crystal; space group; system; theory; result
AgAu5Zn4; C2/m; -; r²SCAN; "density of states N(E) averaged over approximately EF ± 0.4 eV 0.245 states/eV per atom; highest Gamma-point phonon wavenumber of the calculated cell 177.4 cm-1"
GeSi5; P3m1; (0001)-plane biaxial strain: -0.75%; PBEsol; "E_strain 1.534 meV/atom; ⟨σ∥⟩ (tension positive) -1.619 GPa"